Simulation summary

cubic Sr₃BaO₄ [Pm3̄m, cubic], +2% biaxial strain in (001), no Poisson relaxation | mBJ | calculated minimum direct band gap 4.066 eV
R-Nb2O5 [C2/m], -2% uniaxial strain along [010] | DD-r²SCANH | calculated minimum direct band gap 5.090 eV [observed: unstrained Nb2O5 (orthorhombic, Pbam): band gap 3.5 eV]
trigonal PtZrS₃Te [P3m1, trigonal], (0001)-plane biaxial strain: -0.5% | r²SCAN+rVV10+SOC | calculated minimum direct band gap 0.743 eV
rhombohedral Ga₄InP₂As₃ [R3m, rhombohedral] | PBEsol+D3(BJ) | calculated minimum direct band gap 0.463 eV
HgBe3Te4 [Amm2] | DFT-HSE06 | calculated minimum direct band gap 1.653 eV
wurtzite MgTe [P63mc] | PBEsol+D3(BJ) | calculated minimum direct band gap 2.560 eV [observed: band gap 3.49 eV (β, wurtzite, direct)]
tetragonal ZnMg₂O₃ [I4/mmm, tetragonal], uniaxially strained by +2.4% along [110], zero transverse strain | DFT-HSE06 | calculated minimum direct band gap 4.937 eV
rhombohedral Ag₃SbTe₃ [R3c, rhombohedral] | HISS+SOC | calculated minimum direct band gap 1.744 eV
BaVN3 [Cmcm] | DFT-HSE06 (remark: doubtful) | calculated minimum direct band gap 0.428 eV
trigonal WSnBaO₆ [P312, trigonal], with the lattice vectors of SrSnWO₆ | r²SCAN+D3(BJ)-ATM | calculated minimum direct band gap 2.947 eV
trigonal TiHf₄S₆Se₄ [P3m1, trigonal] | HSE06+D3(BJ) | calculated minimum direct band gap 1.018 eV | m_h* (harmonic average over directions) 0.256 m_e
trigonal PNS [P3₂, trigonal] | DSH | calculated minimum direct band gap 4.435 eV